Simulation summary

Task: estimate the PET-OMat-S+D3(BJ) (machine-learned potential) result for the tungsten sulfide WS₂ [#194] (+4.5% shear strain between [11-20] and [0001]).
Answer: E_strain 1.373 meV atom⁻¹ and shear stress σs 0.496 GPa

Q: What does CHGNet 0.3.0 (machine-learned potential) give for CsCl-type AlIr?
A: The longitudinal wave speed cL in a polycrystal is 4.771 km s⁻¹, the aggregate shear-wave velocity VS is 2.103 km s⁻¹ and the θD from elastic constants is 295.2 K.